Computed values

| formula | case | functional | remark | desorption energy of the etch product [eV] |
|---|---|---|---|---|
| α-AlF3(01-12) at its fivefold-coordinated site | reaction Al(NH2)3* → Al vacancy + Al(NH2)3(g) at a top Al atom (originally bonded to 5 F), 1.92 nm² surface cell | HSE06-D3(BJ)//r2SCAN+rVV10 | not checked against measurements; a state may be metastable | 5.48 |